First-principles data

According to rev-vdW-DF2//r2SCAN+rVV10, the reaction O-SiMe2(NMe2)* + HCOOH → O-SiMe2(O2CH)* + HNMe2 (co-reactant's ligand exchange; following O-H* + SiMe2(NMe2)2 → O-SiMe2(NMe2)* + HNMe2; the grafted Si is bonded to one O of the surface) on α-cristobalite SiO2(101) with single silanols (one OH per surface Si) at 4.9 per nm² (1.63 nm² slab cell) (remark: r2SCAN+rVV10 missed its lab check on barriers; the saddle may be that of another motion) has an activation barrier (from the adsorbed state) of 0.39 eV, a transition-state energy (relative to the separated reactants) of 0.19 eV, a reverse barrier (from the adsorbed products) of 0.80 eV and an overall barrier (largest rise from any state to a later one, desorption included) of 0.39 eV.
At the ωB97M-V//r2SCAN+rVV10 level, the etch step (*Si)GeF3 + HF(g) + H2O(g) → *SiH + GeF4(g) + H2O(g) (HF breaking the last Ge-Si back bond, with H2O as the proton's relay) on Si(111), with one H on each top Si atom (1.15 nm² cell) (remark: r2SCAN+rVV10 missed its lab check on barriers) shows an activation barrier (from the adsorbed state) of 2.22 eV, a transition-state energy (relative to the separated reactants) of 1.31 eV and a reverse barrier (from the adsorbed products) of 1.65 eV.